First-principles data

NbNiGe [Pnma, no. 62]
functional: r2SCAN meta-GGA
reflectance (450 nm): 50 %
reflectance (550 nm): 53 %
reflectance (633 nm): 51 %
reflectance (650 nm): 52 %